First-principles data

crystal	symmetry	system	method	remark	result	measured
YAgS2	P-421m	-	DFT (LDA)	-	hole eff. mass (directional harmonic avg.) 0.587 m₀	-
SrCuMnTe3 (010)	P21/m	8.3 Å film	PBEsol+DMFT	-	computed energy band gap 0.00 eV	-
Au3Ag2	P4/m	neutral Au vacancy defect (next to 8 Ag and 4 Au), 30-atom cell, Au-rich	DFT (r2SCAN)	-	E_f 0.92 eV	-
In4GaAlSb6	Pmm2	In-site Cd (site 2 of 4), 1 in 8	DFT (LDA)	doubtful: it includes the strain energy of another functional's geometry	substitution energy 0.04 eV	-
Pb5SSe3Te	I4mm	neutral Pb vacancy (next to 5 Se and 1 Te), 30-atom cell, from the pure elements	DFT (r2SCAN)	-	E_f 2.66 eV	-
ZnTe (100)	P42/mnm	18.5 Å film	hybrid DFT (HSE06)	-	electron affinity 3.38 eV	ZnTe (F-43m): electron affinity 3.5 eV (300 K)
La6CSb2	-	slab model of the (111) surface, about 12 Å thick (on the ordered crystal's own axes)	PBEsol+SOC	-	work function Φ 2.91 eV	-
ZrTaC2	P4/nmm	-	MS1	doubtful: it includes the strain energy of another functional's geometry	E_f -0.71 eV/atom	-